Q: What does r²SCAN ΔSCF on r²SCAN+rVV10 geometries give for a C atom (bonded to H, 2 C and Hf; one of 5 alike) of intact adsorbed HfCp(NMe2)3 on bare (001) surface of monoclinic HfO2 (0.95 nm⁻² coverage) (remark: not checked against measurements; the surface is metastable, as it has a lower form; partly dissociated, with a bond stretched by over 18%; a bond of the surface opens)?
A: The C 1s core-level shift with respect to C bound to H, 2 C and Hf in gas-phase CpHf(NMe2)3 is -0.32 eV, the initial-state part of the C 1s shift (relative to C bonded to H, 2 C and Hf in gaseous HfCp(NMe2)3) is 0.64 eV and the ΔEFS, final-state contribution to the C 1s BE shift relative to C bonded to H, 2 C and Hf in gaseous CpHf(NMe2)3 is -0.96 eV.

Task: estimate the HSE06 ΔSCF on r²SCAN+rVV10 geometries result for a C atom (in a molecule with no bond to the surface; bonded to 2 H, O and C; one of 3 alike) of intact adsorbed (3-aminopropyl)triethoxysilane on (101) face of alpha-cristobalite SiO2 carrying 4.9 hydroxyls per square nanometre as single silanols (0.61 nm⁻² coverage) (remark: not checked against measurements).
Answer: core-level C 1s binding-energy shift (relative to C bonded to 2 H, O and C in gaseous APTES) 0.37 eV

Task: estimate the r²SCAN ΔSCF on r²SCAN+rVV10 geometries result for a C atom (in a molecule with no bond to the surface; bonded to 2 O and C) of intact adsorbed EtCOOH on β-Si3N4(0001) (6.0 NH2/nm², 6.0 NH/nm²) (0.67 nm⁻² coverage) (remark: not checked against measurements; less sure, as electrons probably drifted into a level that the hole pulls down).
Answer: C 1s CLS vs. C bonded to 2 O and C in gas-phase propionic acid -2.28 eV and final-state (screening) part of the C 1s shift (relative to C bonded to 2 O and C in gaseous EtCOOH) -1.25 eV